With G0W0@ωB97X-D3(BJ)//ωB97X-D3(BJ), we obtain for gaseous BMe2(SMe) (name: (methanethiolato)dimethylborane) (remark: not checked against measurements) a binding energy of occupied level 10 (counted from the highest, with levels of like energy grouped) of 20.6 eV, a binding energy of occupied level 11 (counted from the highest, with levels of like energy grouped) of 22.1 eV, a binding energy of occupied level 12 (counted from the highest, with levels of like energy grouped) of 22.9 eV and a binding energy of occupied level 13 (counted from the highest, with levels of like energy grouped) of 24.4 eV. Calculations on gaseous BMe2Cl (name: chlorodimethylborane) with G0W0@ωB97X-D3(BJ)//ωB97X-D3(BJ) (remark: not checked against measurements) yield a binding energy of occupied level 10 (counted from the highest, with levels of like energy grouped) of 22.6 eV, a binding energy of occupied level 11 (counted from the highest, with levels of like energy grouped) of 23.3 eV and a binding energy of occupied level 12 (counted from the highest, with levels of like energy grouped) of 25.4 eV. Calculations on gaseous c-C3F6O (name: hexafluoropropylene oxide) with G0W0@ωB97X-D3(BJ)//ωB97X-D3(BJ) (remark: not checked against measurements) yield a binding energy of occupied level 10 (counted from the highest, with levels of like energy grouped) of 20.3 eV, a binding energy of occupied level 11 (counted from the highest, with levels of like energy grouped) of 21.1 eV, a binding energy of occupied level 12 (counted from the highest, with levels of like energy grouped) of 21.6 eV, a binding energy of occupied level 13 (counted from the highest, with levels of like energy grouped) of 21.9 eV, a binding energy of occupied level 14 (counted from the highest, with levels of like energy grouped) of 23.3 eV and a binding energy of occupied level 15 (counted from the highest, with levels of like energy grouped) of 24.1 eV.